compound & space group & system & functional & remark & ν$_{res}$ for phonon scattering [THz] \\
\hline
4H-SiC & - & Sb on the C site (Sb$_\text{C}$), 4H host, defect with net charge +1 on the hexagonal carbon lattice site & HSE06 (partly with r2SCAN force constants) + T-matrix & not checked against measurements; the defect's scattering is probably a little low; a weak resonance can come from the cell's size; from a small supercell, whose images affect the defect strongly & 4.1 \\
Ge & - & substitutional Cd impurity (Cd$_\text{Ge}$), charge state -2 & PBEsol (partly with r2SCAN force constants) + T-matrix & not checked against measurements; the host's gap nearly or wholly closes in this functional; sensitive to a small gap between the defect's levels & 1.5 \\
AlAs & - & P on the As site (P$_\text{As}$), charge state q = 0 & PBEsol (partly with r2SCAN force constants) + T-matrix & not checked against measurements & 4.1 \\
MgO & Fm-3m & Y on Mg's site, charge +1 & HSE06 (partly with r2SCAN force constants) + T-matrix & not checked against measurements; the defect's scattering is probably a little low; a weak resonance can come from the cell's size & 5.1 \\
ZnO & - & F on the O site (F$_\text{O}$), charge state +1 & r2SCAN + T-matrix & not checked against measurements; the defect's scattering is probably a little low; a weak resonance can come from the cell's size & 5.5 \\
InAs & - & O on the As site (O$_\text{As}$), charge state +1 & HSE06 (partly with r2SCAN force constants) + T-matrix & not checked against measurements; the defect's scattering is probably a little low; a weak resonance can come from the cell's size & 0.97 \\
GaInZnO$_4$ & R3m & Sb on the In site (Sb$_\text{In}$), ordered model, q = +2 & PBEsol (partly with r2SCAN force constants) + T-matrix & not checked against measurements; the defect's scattering is probably a little low; a weak resonance can come from the cell's size; the real, disordered material conducts heat much less well & 2.4 \\
cubic AlP & - & Cu on the Al site (Cu$_\text{Al}$), charge state -2 & HSE06 (partly with r2SCAN force constants) + T-matrix & not checked against measurements; the defect's scattering is probably a little low; a weak resonance can come from the cell's size & 2.8 \\
c-BP & - & Cr on the B site (Cr$_\text{B}$), uncharged, 3 unpaired e⁻ & r2SCAN + T-matrix & not checked against measurements; leaves out scattering by the defect's spin or reorientation; rough, as its electronic state depends on the k-points & 2.2 \\
GaAs & - & P on the Ga site (P$_\text{Ga}$), charge state q = 0 & HSE06 (partly with r2SCAN force constants) + T-matrix & not checked against measurements; from a small supercell, whose images affect the defect strongly; the force constants are rough & 1.3 \\
β-Si$_3$N$_4$ & P6$_3$/m & Sc on the Si site (Sc$_\text{Si}$), charge state -1 & r2SCAN + T-matrix & not checked against measurements; the defect's scattering is probably a little low; a weak resonance can come from the cell's size; this method makes the pure crystal's conductivity far too high & 4.8 \\
GaP & - & O on the P site (O$_\text{P}$), charge state +1 & r2SCAN + T-matrix & not checked against measurements; the defect's scattering is probably a little low; a weak resonance can come from the cell's size & 1.8 \\
GaN & - & Sn on the Ga site (Sn$_\text{Ga}$), charge state +1 & HSE06 (partly with r2SCAN force constants) + T-matrix & not checked against measurements; the defect's scattering is probably a little low; a weak resonance can come from the cell's size & 3.9 \\
AlN & - & Cd on the Al site (Cd$_\text{Al}$), charge state -1 & HSE06 (partly with r2SCAN force constants) + T-matrix & not checked against measurements; the defect's scattering is probably a little low; a weak resonance can come from the cell's size; from a small supercell, whose images affect the defect strongly & 3.4 \\
zinc-blende GeSi & F-43m & Y on Si's site, ordered model, charge +1, Y relaxed off the site & HSE06 (partly with r2SCAN force constants) + T-matrix & not checked against measurements; rough, as its electronic state depends on the k-points; the real, disordered material conducts heat much less well & 1.3 \\
cubic BAs & F-43m & Fe on the B site (Fe$_\text{B}$), electrically neutral, paramagnetic with 1 unpaired e⁻ & r2SCAN + T-matrix & not checked against measurements; leaves out scattering by the defect's spin or reorientation; rough, as its spin state depends on the k-points & 1.7 \\